When the $\mathrm{Hg_{Au}}$ defect in hexagonal Ca$_2$AuCuP$_2$ (P-6m2) (1 of 4 replaced) is calculated with HSE06, the density of states N(E) averaged over approximately E$_F$ ± 0.4 eV is 0.247 states/eV per atom.
When the neutral $\mathrm{V_{Ba}}$ defect in orthorhombic BaPd$_4$B (Pnma) (24-atom cell, chemical potentials of the pure elements) is calculated with HSE06 (remark: doubtful: it includes the strain energy of another functional's geometry), the defect formation enthalpy ΔH$_f$ is 3.52 eV.
When Zr3GeS2Se6 (P1) is calculated with rev-vdW-DF2, the formation energy from the elements is -1.07 eV atom⁻¹.
We ran PBEsol on rhombohedral Zr$_3$V$_2$C$_5$ (R-3m) (remark: doubtful: the cell's symmetry or starting geometry may have kept it from a lower structure) and found that its density of states N(E) averaged over approximately E$_F$ ± 0.4 eV is 0.387 states/eV per atom.
We ran MGGAC on the $\mathrm{As_{Se}}$ defect in trigonal cobalt(II) selenide (P-3m1) (1 of 18 replaced) and found that its density of states N(E) averaged over approximately E$_F$ ± 0.4 eV is 0.950 states/eV per atom.
When the $\mathrm{Ge_{C}}$ defect (site 5 of 8) in monoclinic TaSiC$_2$ (Cm) (1 of 24 replaced) is calculated with r²SCAN+SOC (remark: doubtful: it includes the strain energy of another functional's geometry), the substitution energy E$_{sub}$ is 3.31 eV.
We ran HSE06@PBE on a free-standing 2D crystal of rhombohedral cadmium(II) chloride (R-3m) (3 layers thick) and found that its conduction band minimum below the vacuum level is 3.90 eV.
We ran rev-vdW-DF2 on monoclinic AgGaSeS (Pc) (remark: doubtful: it includes the strain energy of another functional's geometry) and found that its E$_{mix}$ (ref. AgGaS$_2$ and AgGaSe$_2$, both Pna21) is 4.124 meV per atom.